Calculated properties

Calculations on NaCu2P in R-3m with HSE yield a magnetic moment per atom of 0.00 μB per atom. Calculations on AlSbO4 in P21/c with GGA-PBE yield a mass density of 5.52 g cm⁻³ and a cohesive energy of 5.13 eV per atom. With r²SCAN, we obtain for Mg3SnTe4 in P-3m1 an enthalpy of formation of -0.79 eV per atom. Calculations on LaIr3Sn4 in P4/mmm (no spin) with r²SCAN yield a shear modulus G of 30 GPa and an E-modulus of 84 GPa. With r²SCAN+rVV10, we obtain for NaNi3O6Br in P3 a mass density of 4.17 g cm⁻³ and a cohesive energy of 4.18 eV per atom. Calculations on MgNi3O4 in Pm-3m (transition: Néel) with r²SCAN+U fit to orders yield a θCW (fit to energies of magnetic configurations) of -463 K, a magnon bandwidth from energy mapping of 127 meV and a magnon velocity from energy mapping of 44.1 km s⁻¹. With r²SCAN, we obtain for Sr3CdO4 in Pm-3m a theoretical min. direct gap of 1.21 eV. With HSE, we obtain for Cs2AgF6 in I4/mmm a volume of 21.9 Å³ per atom. Calculations on Ga3O2 in P-3m1 with r²SCAN yield a volume of 13.2 Å³ per atom. With r²SCAN, we obtain for IrB (iridium monoboride) in P63/mmc an enthalpy of formation of -0.16 eV per atom. With r²SCAN+U, we obtain for SrCo(TeO3)2 in P21/c (remark: the magnetic order is undecided) a magnetic moment per atom of 0.30 μB per atom. With an optimally tuned hybrid, we obtain for SiBPO6 in C2 a theoretical energy band gap of 10.66 eV. With r²SCAN, we obtain for KNiCuP2 in P4/nmm a bulk modulus K of 42 GPa. Calculations on Hf3TiO4 in P-6m2 with r²SCAN yield an enthalpy of formation of -2.47 eV per atom. Calculations on calcite-type aluminum orthoborate in R-3c with r²SCAN yield an average sound velocity vm of 7.14 km s⁻¹, a highest acoustic velocity v_max over all propagation directions of 12.24 km s⁻¹, a slowest speed of sound in any crystal direction of 5.60 km s⁻¹, a Zac (polycrystalline) of 39.4 MRayl and a κ_min (Cahill, 300 K) of 1.85 W/m·K. Calculations on SrBeC4 in R32 with HSE yield a theoretical min. direct gap of 4.67 eV. Calculations on CrS in Fm-3m with r²SCAN yield a magnetic moment per atom of 0.00 μB per atom. Calculations on K2SrP6 in P6/mmm with LAK yield a mass density of 2.25 g cm⁻³ and a formation energy with respect to competing phases of 15 meV per atom. Calculations on BeP2N4 (beryllium phosphorus nitride) in I-42d with GGA-PBE yield a bulk modulus K of 239 GPa. Calculations on La2Cr2As2O3 in I4/mmm with r²SCAN yield a volume of 16.9 Å³ per atom. Calculations on Ca3PbH2 in Cmcm with GGA-PBE yield a magnetic moment per atom of 0.00 μB per atom. Calculations on Eu2ReC3H in Immm with r²SCAN yield a mass density of 9.01 g cm⁻³, a formation energy with respect to competing phases of 455 meV per atom, a cohesive energy of 5.14 eV per atom and a density of states at the Fermi energy of 0.49 per eV per atom. With r²SCAN, we obtain for Lu2WO6 in P-31c a theoretical energy band gap of 3.39 eV. Calculations on RbBaAlF6 in F-43m with r²SCAN yield a mass density of 4.44 g cm⁻³, a formation energy with respect to competing phases of 4 meV per atom and a cohesive energy of 5.14 eV per atom.